Computed values

compound; space group; system; method; remark; isotropic ⁶⁹Ga hyperfine coupling a [MHz]; axial ⁶⁹Ga hyperfine coupling b (A∥ = a + 2b) [MHz]
wurtzite GaN; P63mc; Mn on Ga's site next to Zn on Ga's site, charge 0, spin 3/2, about Cs symmetry, nucleus: Ga with 4 N at 1.94 to 1.98 Å, 3.18 Å from the atom with the most spin, mean of 2 alike; HSE06; the isotropic part lacks core polarization; 12.3; 0.73